SrSO3 (P21/m), neutral Li interstitial, 30-atom cell, from the pure elements
functional: PBE+D3(BJ)
remark: doubtful: it includes the strain energy of another functional's geometry
defect formation energy: 1.49 eV

rock salt hafnium(III) nitride, neutral N vacancy defect, 32-atom cell, N-rich
functional: r²SCAN
remark: doubtful
defect formation energy: 3.46 eV

MnP-type PdGe (Pnma), neutral N interstitial, 32-atom cell, Ge-rich
functional: PBEsol
defect formation energy: 2.53 eV

LaSbTe (P4/nmm), neutral La vacancy, 24-atom cell, from the pure elements
functional: PET-OMat-S (machine-learned potential)
defect formation energy: 5.65 eV

MoReS4 (Pmma), neutral Re-on-Mo antisite, 24-atom cell, from the pure elements
functional: PET-MAD-S 1.6 (machine-learned potential)
remark: doubtful: it includes the strain energy of another functional's geometry
defect formation energy: 1.79 eV

NbW2C2N (P3m1, #156), neutral N self-interstitial, 24-atom cell, from the pure elements
functional: LDA
remark: doubtful
defect formation energy: 3.00 eV

Cs3NbO8 (I-42m), neutral Cs vacancy (12-fold site), 48-atom cell, from the pure elements
functional: PBEsol
defect formation energy: 3.77 eV

cubic indium monophosphide (F-43m, #216), neutral P vacancy defect, 32-atom cell, In-rich
functional: MACE-MPA-0 (machine-learned potential)
defect formation energy: 1.44 eV

MgZn3O4 (Pm-3m), neutral Mg-on-Zn antisite, 32-atom cell, from the pure elements
functional: PBE
defect formation energy: -2.84 eV

CaZrTa2O8 (C2), neutral Ta vacancy (site 2 of 2), 24-atom cell, from the pure elements
functional: r²SCAN
remark: doubtful: it includes the strain energy of another functional's geometry
defect formation energy: 17.15 eV

In2Ga2SSe3 (P3m1), neutral Li interstitial, 32-atom cell, from the pure elements
functional: PBE+D3(BJ)
remark: doubtful
defect formation energy: -0.74 eV

indium gallium zinc oxide (InGaZnO4) (R3m, #160), neutral O vacancy defect (next to 1 Ga), under +0.8% of biaxial strain in the (0001) plane (on the ordered crystal's own axes), 28-atom cell, from the pure elements
functional: MACE-MPA-0 (machine-learned potential)
defect formation energy: 4.58 eV

SnSi2O6 (C2/c, #15), neutral Sn vacancy defect, 36-atom cell, from the pure elements
functional: PBEsol+D3
remark: doubtful: it includes the strain energy of another functional's geometry
defect formation energy: 11.64 eV

WSiC2 (P63mc, #186), neutral Si vacancy defect, 32-atom cell, from the pure elements
functional: r2SCAN+rVV10
remark: doubtful: it includes the strain energy of another functional's geometry
defect formation energy: 4.18 eV

A15 triniobium aluminide, neutral Nb vacancy defect, 32-atom cell, Al-rich
functional: optB88-vdW
remark: doubtful: it includes the strain energy of another functional's geometry
defect formation energy: 1.68 eV

rock salt rubidium bromide (Fm-3m, #225), neutral Rb vacancy defect, 32-atom cell, Br-rich
functional: optB88-vdW
remark: doubtful: it includes the strain energy of another functional's geometry
defect formation energy: 1.08 eV

indium monoantimonide-IV (Cmcm, #63), neutral In vacancy defect (site 2 of 2), 24-atom cell, In-rich
functional: PET-OMAD-S (machine-learned potential)
defect formation energy: 0.63 eV

Ge3N4 (I-43d), neutral Ge interstitial, 28-atom cell, Ge-rich
functional: PBE
defect formation energy: 7.79 eV

Zr2S3Se (P3m1, #156), neutral S vacancy defect (site 2 of 3), 24-atom cell, from the pure elements
functional: LDA
remark: doubtful: it includes the strain energy of another functional's geometry
defect formation energy: 2.59 eV

fluorite-type CoSi2 (Fm-3m), neutral Si vacancy, 24-atom cell, Co-rich
functional: PBE
defect formation energy: 1.69 eV

In6PtGe2O9 (Fm-3m, #225), neutral Ge on the In site, 36-atom cell, from the pure elements
functional: MACE-MPA-0 (machine-learned potential)
defect formation energy: 0.74 eV

Cd3Hg3S2Se4 (P3m1), neutral S vacancy (next to 4 Cd), 36-atom cell, from the pure elements
functional: LDA
remark: doubtful: it includes the strain energy of another functional's geometry
defect formation energy: 3.37 eV

SnGeO4 (Pnc2), neutral O vacancy (next to 2 Ge and 1 Sn), 24-atom cell, from the pure elements
functional: PBEsol
defect formation energy: 4.13 eV

A15 Nb3Ir, neutral Ir vacancy defect, 32-atom cell, Nb-rich
functional: PBEsol
defect formation energy: 3.54 eV